According to DFT (PBEsol), HfTiO4 (hafnium titanate) [P21/c, No. 14] (under uniaxial strain of +1% in the [100] direction) has a length of lattice vector a of 5.653 Å, a b-axis length of 4.701 Å, a lattice constant c of 5.629 Å, a density of 7.044 g/cc, an average nearest-neighbor distance of 1.969 Å and a shortest O–X distance (X in the first shell) of 1.939 Å. In the lab, unstrained HfTiO4 (Pbcn) shows a density of 7.21 g/cm³. At the DFT (PBE) level, SnSi3 [Pmma, No. 51] shows a length of lattice vector a of 3.994 Å, a b-axis length of 4.084 Å, a lattice constant c of 11.64 Å, a density of 3.551 g/cc, an average nearest-neighbor distance of 2.440 Å and a shortest Si–X distance (X in the first shell) of 2.393 Å.